Computed values

The ligand transfer F* + SiHCl(CH3)2 → Cl* + SiHF(CH3)2, which hands Cl to the added Zn atom (originally bonded to 5 F) on ZnF₂(110) with an extra ZnF₂ formula unit (1.65 nm² cell) was studied in r2SCAN+rVV10 (remark: the product has a lower form), where its length of the newly formed Cl-Zn bond in the product equals 2.09 Å.
The ligand transfer F* + SiF2Cl2 → Cl* + SiF3Cl, which hands Cl to a top Zn atom (originally bonded to 4 F and 1 O) on fluorinated wz-ZnO(101̄0), 11.9 F nm⁻² (1.34 nm² cell) was studied in r2SCAN+rVV10 (remark: the surface is metastable, as it has a lower form), where its length of the newly formed Cl-Zn bond in the product equals 2.29 Å.